formula	symmetry	system	functional	remark	result
Hf2CrRh intermetallic	P4/mmm	V_Cr^×, 32-atom supercell	DFT (r2SCAN)	-	mean radial displacement of the defect's first coordination shell (positive outward) -0.073 Å; max. displacement of host atoms 0.081 Å
HfTiTeS2Se	P1	-	r2SCAN+D3(BJ)	doubtful: so small a gap may close between the k-points	calculated bandgap energy 0.02 eV
Fe5Co2Pt2Ni intermetallic	P4mm	(110) slab, d_slab = 3.8 Å	hybrid DFT (HSE06)	doubtful	E_vac − EF 4.39 eV
Mg7In intermetallic	C2/m	In_Mg^× (next to 12 Mg), 32-atom supercell	DFT (r2SCAN)	-	mean radial displacement of the defect's first coordination shell (positive outward) -0.006 Å; max. displacement of host atoms 0.024 Å
Ba2RuAlO6	R-3m	-	PBEsol+DMFT	not the ground state	maximum dynamically screened moment of a d shell in the paramagnetic state 2.326 Bohr magnetons; maximum instantaneous local moment of a d shell 2.650 Bohr magnetons
ZrTaC2	Pmmn	(010) surface, 9.1 Å film	hybrid DFT (HSE06)	-	DOS near EF (about ±0.2 eV) 0.163 states/eV per atom
CaCuBi intermetallic	P63mc	-	MACE-MPA-0 (machine-learned potential)	-	formation energy -0.48 eV per atom
hafnium indium nitride (Hf2InN)	R3m	(11-20) slab, d_slab = 6.4 Å	hybrid DFT (HSE06)	-	E_vac − EF 3.40 eV
hafnium selenide (Hf2Se3)	C2/c	(010) slab, d_slab = 16.7 Å	DFT (r2SCAN)	-	E_vac − EF 3.98 eV
Fe2Co3	R-3m	(0001) surface, 12.1 Å film	DFT (r2SCAN)	-	net spin moment 2.30 μB/atom
Ba2TiO4	P21/c	Sc substituting for Ba (6-fold site), 1 in 8	DFT (PBEsol)	-	net magnetic moment of the simulation cell (spin only) 1 Bohr magnetons; max. atomic spin moment ms 0.221 Bohr magnetons
NaAsS2 (001)	C2/c	d_slab = 11.0 Å	DFT (r2SCAN)	-	electron affinity (EA) 3.91 eV
NaPb2O6I	P21/c	P_O (site 1 of 3), 1/24 substitution	DD-RSH-CAM	doubtful	calculated largest eigenvalue gap in the neighborhood of the Fermi level 2.101 eV
hafnium tantalum niobium carbide (Hf2Ta3NbC6)	P-1	C_i^×, 24-atom supercell	DFT (r2SCAN)	-	DOS near EF (about ±0.4 eV) 0.275 states/eV per atom
lanthanum iridium oxide (LaIrO4)	P21/c	(001) slab, d_slab = 11.1 Å	r2SCAN+rVV10	-	DOS near EF (about ±0.2 eV) 0.531 states/eV per atom
HfFe4Ge6	I-42m	(100) surface, 9.1 Å film	DFT (PBEsol)	-	max. atomic spin moment ms 2.203 Bohr magnetons